Calculations on the (111) surface of La3InTe2 (Cmcm) with r²SCAN+rVV10 yield a work function of 3.08 eV.
Calculations on BaGa4O7 (P63/m, No. 176) (carriers: electrons) with HSE06 with spin-orbit coupling where it matters, at 300 K yield a density-of-states mass of the electrons in HSE06 of 0.32 mₑ.